First-principles data

At the r²SCAN level, tetragonal CoNi8 in I4/mmm shows a Co magnetic moment of 2.09 Bohr magnetons.
According to r2SCAN+rVV10, orthorhombic BaAuUTe3 in Cmcm has a U magnetic moment of 2.77 Bohr magnetons.
At the r²SCAN level, tetragonal Sc3Bi in I4/mmm shows a Bi magnetic moment of -0.03 Bohr magnetons.
At the r²SCAN level, monoclinic Sr5Ca2 in C2/m shows a Ca magnetic moment of 0.06 Bohr magnetons.